Computed values

## sodium gallium telluride (NaGaTe2) in I4/mcm
r²SCAN+rVV10 results
shear modulus G: 11 GPa
modulus of elasticity: 28 GPa

## PrNiRh in Imma
r2SCAN results
shear modulus G: 41 GPa
modulus of elasticity: 111 GPa

## radium yttrium oxide (Ra2Y2O5) in Pbam
r2SCAN results
shear modulus G: 38 GPa
modulus of elasticity: 99 GPa

## intermetallic ZrCoCu in Imma
r2SCAN results
shear modulus G: 59 GPa
modulus of elasticity: 156 GPa

## DyMgIn in P-62m
r2SCAN results
shear modulus G: 45 GPa
modulus of elasticity: 108 GPa

## La2GaP in Cmcm
r2SCAN results
shear modulus G: 34 GPa
modulus of elasticity: 86 GPa

## Nb3AuZn in P213
r2SCAN results
shear modulus G: 71 GPa
modulus of elasticity: 187 GPa

## Ag2CdSiSe3S in Cm
r²SCAN+rVV10 results
shear modulus G: 14 GPa
modulus of elasticity: 38 GPa

## PbY3N2 in P63/mmc
r2SCAN results
shear modulus G: 72 GPa
modulus of elasticity: 177 GPa

## vanadium ruthenium boride (VRu15B24) in P3m1
r2SCAN results
shear modulus G: 196 GPa
modulus of elasticity: 485 GPa

## Cu2SnSeS2 in Cmc21
r2SCAN results
shear modulus G: 27 GPa
modulus of elasticity: 73 GPa

## Bi4As2Se3 in P-3m1
r²SCAN+rVV10 results
shear modulus G: 21 GPa
modulus of elasticity: 53 GPa

## barium strontium tungsten oxide (Ba2SrWO6) in C2/m
r²SCAN+rVV10 results
shear modulus G: 37 GPa
modulus of elasticity: 100 GPa

## Pt5Zn2Si in Pbam
r2SCAN results
shear modulus G: 71 GPa
modulus of elasticity: 191 GPa

## zirconium titanium aluminum antimonide (Zr6Ti4Al3Sb3) in P-62m
r2SCAN results
shear modulus G: 67 GPa
modulus of elasticity: 169 GPa

## Magnéli phase Ti9O17
r²SCAN+U results
shear modulus G: 98 GPa
modulus of elasticity: 254 GPa

## thallium bismuth sulfide (TlBiS2) in R-3m
r2SCAN results
shear modulus G: 24 GPa
modulus of elasticity: 61 GPa

## RbCaBr3 in Pnma
r²SCAN+rVV10 results
shear modulus G: 10 GPa
modulus of elasticity: 26 GPa

## SrPdGa3 in Cmcm
PBEsol results
shear modulus G: 39 GPa
modulus of elasticity: 100 GPa

## holmium thallium carbide (Ho3TlC) in Pm-3m
r²SCAN+rVV10 results
shear modulus G: 76 GPa
modulus of elasticity: 178 GPa

## strontium silver arsenide (SrAg3As2) in R-3m
r2SCAN results
shear modulus G: 11 GPa
modulus of elasticity: 30 GPa

## Sc5SbSe5 in C2/m
r²SCAN+rVV10 results
shear modulus G: 47 GPa
modulus of elasticity: 116 GPa

## Y5SbTe4 in I4/m
r²SCAN+rVV10 results
shear modulus G: 30 GPa
modulus of elasticity: 78 GPa

## AlSbO3 in R-3
r²SCAN+rVV10 results
shear modulus G: 35 GPa
modulus of elasticity: 86 GPa

## barium chromium fluoride (BaCrF5) in P212121
r²SCAN+U results
shear modulus G: 26 GPa
modulus of elasticity: 67 GPa

## holmium tantalum oxide (HoTaO4) in P2/c
r2SCAN results
shear modulus G: 79 GPa
modulus of elasticity: 204 GPa

## intermetallic DyCuIn5 in P4/mmm
LDA results
shear modulus G: 23 GPa
modulus of elasticity: 62 GPa

## copper cadmium oxide (Cu2CdO3) in Pmmn
r2SCAN results
shear modulus G: 32 GPa
modulus of elasticity: 85 GPa

## intermetallic RuIr3 in I4/mmm
r2SCAN results
shear modulus G: 247 GPa
modulus of elasticity: 606 GPa

## PdSn3 in Cmce
r2SCAN results
shear modulus G: 31 GPa
modulus of elasticity: 81 GPa

## yttrium iridium oxide (Y5Ir2O12) in C2/m
r2SCAN results
shear modulus G: 70 GPa
modulus of elasticity: 183 GPa

## Th5OsPt4 in I4/m
r²SCAN+rVV10 results
shear modulus G: 28 GPa
modulus of elasticity: 77 GPa